1. fluorinated bixbyite In₂O₃(111) at a bridging F coverage of 3.4 nm⁻², F atom (in F5Mo; bonded to Mo; one of 3 alike) of reacted MoF6 (split into F5MoO (with O from the slab, on In) and F (on In)), coverage 0.56 × 10¹⁴ cm⁻²: r2SCAN ΔSCF on r2SCAN+rVV10 geometries (remark: not checked against measurements; other products may be lower) initial-state contribution to the fluorine 1s chemical shift from fluorine bonded to molybdenum in MoF₆ vapour -0.78 eV